GGA-PBEsol run on GeSiN2O in Cm, -1.5% biaxial strain in the (001) plane, other dimensions held finished: average nearest-neighbor distance ⟨dNN⟩ = 1.705 angstrom, shortest Ge–neighbor distance in the first coordination shell = 1.759 angstrom, longest Ge–neighbour distance in the first coordination sphere = 1.831 angstrom
r2SCAN meta-GGA run on monoclinic Ni3PtSiGe3 in Pm, no. 6, lattice fixed to that of CoNi3SiGe3 finished: average nearest-neighbor distance ⟨dNN⟩ = 2.314 angstrom, average distance from the Pt site to its 10 nearest neighbors = 2.571 angstrom
GGA-PBEsol run on SnSiC2 in P63mc, +1.5% uniaxial strain along [11-20], other dimensions held finished: average nearest-neighbor distance ⟨dNN⟩ = 1.955 angstrom, shortest Sn–neighbor distance in the first coordination shell = 2.104 angstrom, longest Sn–neighbour distance in the first coordination sphere = 2.200 angstrom
r2SCAN meta-GGA run on tetragonal FeZr2 in I4/mcm, no. 140, applied [001]–[110] shear of +2.25% finished: average nearest-neighbor distance ⟨dNN⟩ = 2.679 angstrom, shortest Fe–neighbor distance in the first coordination shell = 2.671 angstrom, longest Fe–neighbour distance in the first coordination sphere = 2.875 angstrom
PBE+D3(BJ) run on monoclinic TaHf2S5Se in Cm, no. 8, ε_biax = +3% in the (001) plane, all other strains zero finished: average nearest-neighbor distance ⟨dNN⟩ = 2.517 angstrom, shortest Ta–neighbor distance in the first coordination shell = 2.465 angstrom, longest Ta–neighbour distance in the first coordination sphere = 2.596 angstrom
rev-vdW-DF2 run on monoclinic Sn5CdMg2Se8 in Pm, no. 6, ε_biax = +2.4% in the (001) plane, all other strains zero finished: average nearest-neighbor distance ⟨dNN⟩ = 2.704 angstrom, shortest Cd–neighbor distance in the first coordination shell = 2.610 angstrom, longest Cd–neighbour distance in the first coordination sphere = 2.760 angstrom
GGA-PBE run on rhombohedral HfMg2GeO6 in R3, no. 146, ε_biax = +2.25% in the (0001) plane, all other strains zero finished: average nearest-neighbor distance ⟨dNN⟩ = 2.008 angstrom, shortest Hf–neighbor distance in the first coordination shell = 2.066 angstrom, longest Hf–neighbour distance in the first coordination sphere = 2.187 angstrom
DFT-LDA run on WCrSi4 in Cmmm, +1.6% biaxial strain in the (001) plane, other dimensions held finished: average nearest-neighbor distance ⟨dNN⟩ = 2.539 angstrom, shortest Si–neighbor distance in the first coordination shell = 2.506 angstrom, longest Si–neighbour distance in the first coordination sphere = 2.637 angstrom